Computed values

Calculations on the etch step (*O)SiF3 + *Si-F → *O-*Si + SiF4(g) (SiF4 leaving, with a neighbour's F; once the site has reacted with 1 HF) on (0001) face of alpha-quartz SiO$_2$ bearing 9.7 fluorine atoms per square nanometer (1.44 nm² supercell) with HSE06-D3(BJ)//r2SCAN+rVV10 with a ωB97M-V cluster correction (remark: r2SCAN+rVV10 missed its lab check on desorption; a better way to the gas may need less) yield an energy required to desorb the volatile reaction product of 0.37 eV.